DFT results

r²SCAN gives amorphous Co51Fe29P20 (remark: a learned potential made the glass) a dens. of 7.758 g/cm^3, a CN_avg of 12.2, an average bond length of 2.516 Å and a formation energy per atom (E$_{form}$) of -0.129 eV per atom.
r²SCAN predicts that a-Ca-Zr-Mg-Pd (21 at.% Zr, 9 at.% Mg and 5 at.% Pd, balance Ca) (remark: a learned potential made the glass) has a dens. of 2.479 g/cm^3, a CN_avg of 12.1, an average bond length of 3.650 Å and a formation energy per atom (E$_{form}$) of 0.0581 eV per atom.
r2SCAN+rVV10 predicts that a-Pb-Bi-Te-O (cation ratio Pb:Bi:Te = 50:30:20) (remark: a learned potential made the glass) has a dens. of 7.731 g/cm^3, a Young's modulus E of 29.4 GPa, a mean number of nearest neighbours around a cation of 4.45, an average bond length of 2.272 Å and a formation energy per atom (E$_{form}$) of -1.22 eV per atom.
r2SCAN+rVV10 predicts that a-Zn-Ga-O (cation ratio Zn:Ga = 63:37) (remark: a learned potential made the glass) has a dens. of 5.289 g/cm^3, a Young's modulus E of 89.6 GPa, a mean number of nearest neighbours around a cation of 4.21, an average bond length of 1.940 Å and a formation energy per atom (E$_{form}$) of -1.73 eV per atom.
r2SCAN+rVV10 predicts that a-Si$_{21}$Y$_{9.7}$B$_{5.1}$Al$_{3.1}$O$_{45.9}$N$_{15.3}$ (remark: a learned potential made the glass) has a dens. of 3.350 g/cm^3, a Young's modulus E of 103 GPa, a mean number of nearest neighbours around a cation of 4.49, an average bond length of 1.894 Å and a formation energy per atom (E$_{form}$) of -2.65 eV per atom.
r²SCAN predicts that a-Ca-La-Ti (25 at.% La and 20 at.% Ti, balance Ca) (remark: a learned potential made the glass) has a dens. of 3.003 g/cm^3, a CN_avg of 12.2, an average bond length of 3.703 Å and a formation energy per atom (E$_{form}$) of 0.186 eV per atom.
r2SCAN+rVV10 gives a-Sn-Zn-Mg-O (cation ratio Sn:Zn:Mg = 70:25:5) (remark: a learned potential made the glass) a dens. of 6.358 g/cm^3, a Young's modulus E of 126 GPa, a mean number of nearest neighbours around a cation of 5.52, an average bond length of 2.054 Å and a formation energy per atom (E$_{form}$) of -1.76 eV per atom.
a learned potential predicts that a-Si-Al-La-O (cation ratio Si:Al:La = 49:31:20) has a dens. of 3.303 g/cm^3, a number density of 70.17 atoms/nm³ and a mean cation co-ordination number of 4.668.